DFT results

When the (100) surface of CdZn4Se5 in I-4m2 (8.2 Å film) is calculated with LDA (remark: doubtful: it includes the strain energy of another functional's geometry), the surface energy σ is 0.55 J m⁻².
We ran PBE+D3(BJ) on the (112̄0) face of ordered Mg₀.₂₅Zn₀.₇₅O in P3m1, #156 (4.9 Å thick layer) (remark: doubtful: it includes the strain energy of another functional's geometry) and found that its surface energy σ is 1.56 J m⁻².
We ran LDA on the (010) face of Zn₂SiO₄ (zinc silicate) in Pbam, #55 (4.7 Å thick layer) (remark: doubtful: it includes the strain energy of another functional's geometry) and found that its surface energy σ is 1.63 J m⁻².
When the (101̄0) face of PdNi intermetallic in R3̄m, #166 (6.1 Å thick layer) is calculated with PW91 (remark: doubtful: it includes the strain energy of another functional's geometry), the surface energy σ is 1.60 J m⁻².